Q: What does SOGGA11 give for WO3 [P-421m] (-1.6% uniaxial strain along [001]) (remark: doubtful)?
A: The electron effective mass is 0.32 electron masses.
As measured, unstrained WO3 (P21/c) has an electron mass of 0.9 m_e (298 K, approximate value).

Task: estimate the GFN1-xTB (tight binding) result for Ir8Co [I4/mmm, No. 139].
Answer: elastic constant C44 92.62 GPa, Poisson's ratio (Hill average) 0.277, longitudinal speed of sound in a polycrystal 3.831 km/s, transverse speed of sound in a polycrystal 2.128 km/s and elastic Debye temperature 288.7 K